{"compound": "Pb1 Se1 Sn1 Te1", "space_group": "P4/mmm, tetragonal", "method": "SCAN", "remark": "doubtful: it includes the strain energy of another functional's geometry", "energy of mixing from PbSnTe2 and PbSnSe2 in the P4/mmm structure [meV/atom]": 46.89}
{"compound": "Pb2 Se1 Sn2 Te3", "space_group": "I4/mmm, tetragonal", "method": "SCAN", "remark": "doubtful: it includes the strain energy of another functional's geometry", "energy of mixing from PbSnTe2 and PbSnSe2 in the P4/mmm structure [meV/atom]": 23.11}